Simulation summary

We ran PW91 on a neutral Al vacancy (site 1 of 3) in Be2Al3GaO8 (space group Pm) (42-atom cell) and found that its total spin magnetic moment of the cell is 3 Bohr magnetons and its maximum local spin moment is 1.018 Bohr magnetons.
When a neutral Ga-site vacancy (6-fold site) in Mg2Ga3AlO8 (space group Imm2, orthorhombic) (28-atom cell) is calculated with PW91, the total spin magnetic moment of the cell is 3 Bohr magnetons and the maximum local spin moment is 0.461 Bohr magnetons.
We ran optB86b-vdW on a neutral I interstitial in NaI (space group Fm-3m) (32-atom cell) and found that its total spin magnetic moment of the cell is 1 Bohr magnetons and its maximum local spin moment is 0.271 Bohr magnetons.
We ran r2SCAN meta-GGA on a neutral Al-site vacancy in AlBN2 (space group P-4m2, tetragonal) (under -1.2% of biaxial strain in the (001) plane, 64-atom cell) and found that its total spin magnetic moment of the cell is 1 Bohr magnetons and its maximum local spin moment is 0.190 Bohr magnetons.
When Sb-site Pb (site 3 of 3) in BiSb3Se2Te4 (space group Cm, monoclinic) (1 in 9) is calculated with PBEsol0 (remark: doubtful), the total spin magnetic moment of the cell is 0.499 Bohr magnetons and the maximum local spin moment is 0.055 Bohr magnetons.
When Ga-site Mn (site 1 of 4) in InGa2N3 (space group P3m1, trigonal) (1 in 12) is calculated with DFT (PBE) (remark: doubtful: the moment doesn't fit the electron count, so bands are partly filled on this k-mesh), the total spin magnetic moment of the cell is 3.887 Bohr magnetons and the maximum local spin moment is 3.551 Bohr magnetons.
We ran DFT (PBE) on a neutral Cu-site vacancy in delafossite CuScO2 (space group R-3m, rhombohedral) (28-atom cell) (remark: doubtful) and found that its total spin magnetic moment of the cell is 0.001 Bohr magnetons and its maximum local spin moment is 0.000 Bohr magnetons.
When a neutral native N interstitial in Al6P5N (space group P31m, trigonal) (36-atom cell) is calculated with r2SCAN meta-GGA, the total spin magnetic moment of the cell is 1 Bohr magnetons and the maximum local spin moment is 0.290 Bohr magnetons.
We ran DFT (PBE) on F substituting for O (next to 1 Hf and 2 Zr) in HfZrO4 (space group I-4m2) (25% F) (remark: doubtful: the moment doesn't fit the electron count, so bands are partly filled on this k-mesh) and found that its total spin magnetic moment of the cell is 0.862 Bohr magnetons and its maximum local spin moment is 0.671 Bohr magnetons.
We ran r2SCAN meta-GGA on neutral Al on the vanadium site in V2AlO4 (space group I4_1/amd, tetragonal) (28-atom cell) and found that its total spin magnetic moment of the cell is 2.029 Bohr magnetons and its maximum local spin moment is 2.008 Bohr magnetons.
We ran DFT (PBEsol) on a neutral Mg-site vacancy in B3 MgSe (32-atom cell) and found that its total spin magnetic moment of the cell is 2 Bohr magnetons and its maximum local spin moment is 0.231 Bohr magnetons.
When Cl substituting for S (site 1 of 2) in Ga2SeS (space group R3m) (1 in 8) is calculated with rev-vdW-DF2 (remark: doubtful: the moment doesn't fit the electron count, so bands are partly filled on this k-mesh), the total spin magnetic moment of the cell is 0.704 Bohr magnetons and the maximum local spin moment is 0.052 Bohr magnetons.